First-principles data

According to PET-OMat-S (machine-learned potential), TiWNiCu [P4mm, tetragonal] has a formation enthalpy of 0.01 eV atom⁻¹.
According to r2SCAN meta-GGA, Pt7AlGe2 [I4/mmm] has a formation enthalpy of -0.53 eV atom⁻¹.
At the MACE-MPA-0 (machine-learned potential) level, AlTiSiN [P63mc] (remark: doubtful: it relaxed to a cell whose proportions differ from the given one's by over 8%) shows a formation enthalpy of -0.51 eV atom⁻¹.
According to HSE06 hybrid DFT, IrPtTe$_6$ [R-3, rhombohedral] (remark: doubtful: it includes the strain energy of another functional's geometry) has a formation enthalpy of -0.26 eV atom⁻¹.
At the DFT (PBEsol) level, MgLa$_3$Al [Cmcm, orthorhombic] shows a formation enthalpy of -0.16 eV atom⁻¹.
At the DFT (PBEsol) level, Sc$_8$SnBi$_3$ [I4mm, tetragonal] shows a formation enthalpy of -0.63 eV atom⁻¹.
At the DFT-LDA level, a 2D sheet of NbGeTe$_4$ [Cmc2$_1$, orthorhombic] (1-layer slab) (remark: doubtful: it includes the strain energy of another functional's geometry) shows a formation enthalpy of -0.17 eV atom⁻¹.
At the HSE06 hybrid DFT level, ordered Hg$_{0.5}$Zn$_{0.5}$Te [Pmn2$_1$, orthorhombic] shows a formation enthalpy of -0.44 eV atom⁻¹.
According to MACE-MPA-0 (machine-learned potential), ZrFe$_3$B$_2$ [P6/mmm, hexagonal] has a formation enthalpy of -0.49 eV atom⁻¹.
According to rev-vdW-DF2, a 2D sheet of BiIn$_3$Sb$_2$Te$_9$ [Cm, monoclinic] (1-layer slab) (remark: doubtful: it includes the strain energy of another functional's geometry) has a formation enthalpy of -0.12 eV atom⁻¹.
At the DFT-LDA level, Hf$_3$TaMn$_4$ [P4/mmm, tetragonal] (remark: doubtful: it includes the strain energy of another functional's geometry) shows a formation enthalpy of -0.19 eV atom⁻¹.
According to HSE06 hybrid DFT, Hg$_3$SSe$_2$ [Cc, monoclinic] (remark: doubtful: it includes the strain energy of another functional's geometry) has a formation enthalpy of -0.29 eV atom⁻¹.
According to TM, RuCo$_2$Rh$_3$Al$_6$ [Pmm2, orthorhombic] (remark: doubtful: it includes the strain energy of another functional's geometry) has a formation enthalpy of -0.86 eV atom⁻¹.
Experiment gives Ta2O5 (phase not stated) a formation enthalpy of -489 kcal/mol (298 K). According to MS2, Ta$_2$O$_5$ [C2/m, monoclinic] has a formation enthalpy of -2.81 eV atom⁻¹.
According to HSE06 hybrid DFT, SnSi4C2Ge3 [Imm2] (remark: doubtful: it includes the strain energy of another functional's geometry) has a formation enthalpy of 0.32 eV atom⁻¹.
At the PET-OMat-S (machine-learned potential) level, TaNb$_2$Mo$_3$Co$_{15}$Pt$_3$ [P1, triclinic] shows a formation enthalpy of -0.19 eV atom⁻¹.